Simulation summary

Within AM05, Pt9Al2Ga [P-3m1, trigonal] is found to have a density of states within about 0.4 eV of the Fermi energy of 0.578 states/eV per atom and an excess enthalpy over a mechanical mixture of Pm-3m Pt3Al and Pm-3m Pt3Ga of 0.463 meV per atom.

Ba2CaH6 [Fm-3m] was studied in r2SCAN+D3(BJ), where its formation enthalpy equals -0.49 eV per atom.

Within MACE-MPA-0 (machine-learned potential), Ba3MgO4 [Pm-3m] is found to have a VRH shear modulus G of 41.31 GPa, a VRH Young's modulus of 103.8 GPa, a highest Γ-point phonon frequency of the simulation cell of 287.7 cm⁻¹, a Poisson's ratio (Voigt–Reuss–Hill average) of 0.257, an aggregate compressional wave velocity VP of 4.898 km s⁻¹ and a transverse acoustic velocity vT in polycrystalline form of 2.802 km s⁻¹.

Within PET-OMat-S (machine-learned potential), Ga3AlP2Sb2 [P3m1] (+1% uniaxial strain along [11-20]) (remark: without LO-TO splitting) is found to have a highest Γ-point phonon frequency of 400 cm⁻¹.

BiTeF [P3m1, trigonal] was studied in HSE06+D3, where its calculated electronic band gap equals 1.70 eV.

MgHgZn2S4 [I-42m, tetragonal] was studied in PET-OMat-S+D3(BJ) (machine-learned potential), where its min. optical phonon freq. at Γ (imag. as negative) equals 50.43 cm⁻¹, its lattice thermal conductivity (κxx + κyy + κzz)/3 at room temperature equals 3.675 W/(m K), its κph(300 K) perpendicular to the c axis equals 4.093 W/(m K), its c-axis component of the lattice thermal conductivity tensor at room temperature equals 2.839 W/(m K) and its Tr(κL)/3 at room temperature with zero isotopic mass variance equals 3.743 W/(m K).

Within LDA (VWN), LaH2Br [R-3m, rhombohedral] is found to have a me* of 2.71 m_0.

Within HSE, Y2C electride [R-3m] (+1.5% shear strain between [11-20] and [1-100]) is found to have a calculated electronic band gap of 0.00 eV. Experiment gives unstrained Y2C (R-3m) a band gap of 0 eV (metallic, no gap).